Simulation summary

compound & system & theory & remark & stable charge q between the valence and conduction band edges of a-InGaZn4O7 [e] \\
\hline
Hf on Zn's site near the interface of amorphous HfO2 on amorphous InGaZn4O7 & 2.1 Å into the amorphous InGaZn4O7 from interface 1, at a site bonded to 4 O & DFT (r2SCAN) & one site in one model; shallow levels aren't counted & 2 \\
regular Zn atom (as a self-trapping site) near the interface of amorphous Al2O3 on amorphous InGaZn4O7 & interface 2, depth 3.5 Å into a-InGaZn4O7, 4 oxygen neighbors & DFT (r2SCAN) & one site in one model; shallow levels aren't counted & 0.00 \\